Simulation summary

r²SCAN ΔSCF predicts that an O atom (neighbours Zn at 1.85 Å (which has 4 O), Ga at 2.05 Å (6 O), In at 2.07 Å (6 O), Zn at 2.10 Å (6 O); H at 2.22 Å; 2.22 Å from the defect) at interstitial H (charge -1; as H on metal; nearest metals Ga at 1.5 Å, Zn at 2.5 Å, In at 2.6 Å, Zn at 2.9 Å and In at 3.3 Å) in amorphous phase of InGaZnO4 (270 K/ps quench) (remark: not checked against measurements; a learned potential made the glass; usually not the lowest form at this charge; without the cell's charged background, about 0.2 eV higher per unit of positive charge) has a core-level O 1s binding-energy shift (relative to its element's mean in the defect-free film) of -0.54 eV.